With BLYP, we obtain for MoNbTa2W2 [I4mm] a DOS near E_F (about ±0.4 eV) of 0.728 states/eV per atom. With HSE06, we obtain for Al3NbRh2 [P4/mmm] a DOS near E_F (about ±0.4 eV) of 0.278 states/eV per atom. Calculations on Pd_Ag in AgCu2Pt [P4/mmm] (site fraction 1/8) with EV93 yield a DOS near E_F (about ±0.4 eV) of 0.433 states/eV per atom. Calculations on AlMg5Pt6 [Immm] with r2SCAN yield a DOS near E_F (about ±0.4 eV) of 0.206 states/eV per atom. With PBEsol, we obtain for IrMgRhTi [F-43m] a DOS near E_F (about ±0.4 eV) of 0.259 states/eV per atom. With r²SCAN+D3(BJ)-ATM, we obtain for neutral V_Sn in Ge2La3PdSn3 [P31m] (supercell of 27 atoms) a DOS near E_F (about ±0.4 eV) of 0.502 states/eV per atom. Calculations on Sr_La in CuIn3La3Pt2 [P31m] (site fraction 1/9) with HSE06 yield a DOS near E_F (about ±0.4 eV) of 0.463 states/eV per atom. With r²SCAN-L, we obtain for C5HfZr5 [P-1] a DOS near E_F (about ±0.4 eV) of 0.317 states/eV per atom. Calculations on MoS10Sn4 [C2/m] with r2SCAN yield a DOS near E_F (about ±0.4 eV) of 0.196 states/eV per atom, a spin polarisation of the electronic states near the Fermi level of 77.77 % and a largest local spin magnetic moment μ_spin of 1.488 μB. With r2SCAN, we obtain for Ir3RhSn2 [Pmn21] a DOS near E_F (about ±0.4 eV) of 0.553 states/eV per atom and a Rh2Sn–Ir2Sn mixing energy (Pnma endmembers as reference) of 3.043 meV atom⁻¹. Calculations on SrLaRu2Ge2 [P4mm] with r²SCAN+SOC yield a DOS near E_F (about ±0.4 eV) of 0.609 states/eV per atom. Calculations on CNO2Sc4 [I4/mmm] with PBEsol yield a DOS near E_F (about ±0.4 eV) of 0.201 states/eV per atom. Calculations on Sb_V in 1T-S2V [P-3m1] (site fraction 1/9) with LDA yield a DOS near E_F (about ±0.4 eV) of 0.716 states/eV per atom, a total magnetization of the cell of 0.009 μB and a largest local spin magnetic moment μ_spin of 0.011 μB. With HSE06, we obtain for Ag_Au in AuBaGeZn2 [I4mm] (site fraction 1/5) a DOS near E_F (about ±0.4 eV) of 0.325 states/eV per atom. Calculations on Ta_Hf in Ge2Hf [P3212] (site fraction 1/9) with r2SCAN yield a DOS near E_F (about ±0.4 eV) of 0.317 states/eV per atom. Calculations on W_Hf in AlB2-type B2Hf (site fraction 1/8) with PBEsol yield a DOS near E_F (about ±0.4 eV) of 0.162 states/eV per atom. With PBEsol, we obtain for Ga_Ge (next to 6 Ni and 3 Pd) in GeNiPd [P31m] (site fraction 1/9) a DOS near E_F (about ±0.4 eV) of 0.366 states/eV per atom. With PBEsol, we obtain for In substituting for Si in Ta2Si [I4/mcm] (1 in 8) a DOS near E_F (about ±0.4 eV) of 0.607 states/eV per atom. With r²SCAN+SOC, we obtain for Ir4Nb3Zn [P4/mmm] a DOS near E_F (about ±0.4 eV) of 0.779 states/eV per atom. Calculations on a neutral Pt vacancy (site 3 of 4) in Pt2GeSi [Pmc21] (32-atom cell) with HSE12 yield a DOS near E_F (about ±0.4 eV) of 0.191 states/eV per atom. Calculations on neutral Au_Mg in Au4MgScZn2 [R-3m] (supercell of 32 atoms) with PBEsol yield a DOS near E_F (about ±0.4 eV) of 0.358 states/eV per atom. With r2SCAN, we obtain for Ti substituting for Hf (site 2 of 2) in Hf2Pt3Ni3 [P63/mmc] (1 in 12) a DOS near E_F (about ±0.4 eV) of 0.220 states/eV per atom. Calculations on N_O in Hf2O [Pnnm] (site fraction 1/8) with PBEsol yield a DOS near E_F (about ±0.4 eV) of 0.404 states/eV per atom. With PBEsol, we obtain for I_S (site 1 of 2) in As3S4Sc8Se [R-3m] (site fraction 1/8) a DOS near E_F (about ±0.4 eV) of 0.457 states/eV per atom. Calculations on O substituting for C in Sc5C [R-3m] (1 in 4) with r²SCAN+D3(BJ)-ATM yield a DOS near E_F (about ±0.4 eV) of 1.195 states/eV per atom. Calculations on AgBaIn6 [P4/mmm] with HSE06 yield a DOS near E_F (about ±0.4 eV) of 0.290 states/eV per atom. Calculations on SZr [P4/nmm] with vdW-DF3-opt2 yield a DOS near E_F (about ±0.4 eV) of 0.632 states/eV per atom. With SOGGA, we obtain for Sr4PSe2 [P21/m] a DOS near E_F (about ±0.4 eV) of 0.458 states/eV per atom. Calculations on Si8Ti5Zr3 [Pm] with v2-sregTM yield a DOS near E_F (about ±0.4 eV) of 0.378 states/eV per atom. Calculations on neutral V_Fe in Al3FeZr2 [R-3m] (supercell of 24 atoms) with PBEsol yield a DOS near E_F (about ±0.4 eV) of 0.932 states/eV per atom, a spin polarisation of the electronic states near the Fermi level of -1.94 %, a total magnetization of the cell of 3.716 μB and a largest local spin magnetic moment μ_spin of 1.558 μB. With SOGGA, we obtain for Zn_Ge (9-fold site) in Ge4LaNi6 [P-6m2] (site fraction 1/12) a DOS near E_F (about ±0.4 eV) of 0.583 states/eV per atom. With HSE12, we obtain for IrTiZr [C2/m] a DOS near E_F (about ±0.4 eV) of 0.494 states/eV per atom.